DFT results

r2SCAN shifted to the HSE06 gap run on ErCo(CN)6 (space group P6_3/mmc, hexagonal) finished: refractive index at 589 nm (across c) = 1.58, refractive index at 589 nm (along c) = 1.60